First-principles data

With r2SCAN, we obtain for Al8Fe4La (I4/mmm, tetragonal) a magnetic moment per atom of 0.00 μB per atom.
With r2SCAN, we obtain for H6MnNa2Ni (P4/mbm, tetragonal) a highest magnetic moment on any atom of 3.40 μ_B, a saturation magnetisation μ_0M_s of 0.00 T and a min(E_non-FM) − E_FM of -63 meV per magnetic atom.
Calculations on rock-salt BrTl (Fm-3m, cubic) with r²SCAN+rVV10 yield a magnetic moment per atom of 0.00 μB per atom.
Calculations on sulvanite-type Cu3Se4Ta with r2SCAN yield a theoretical density of 6.29 g/cc, an E_compound − E_competing phases of -91 meV atom⁻¹ and an atomization energy per atom of 4.31 eV/atom.